Computed values

[r2SCAN+D3(BJ)] ZrSe3 [P2_1/m, #11]: distance from selenium to the closest atom in its first coordination shell = 2.347 Å, largest Se–ligand distance in the first coordination shell = 2.883 Å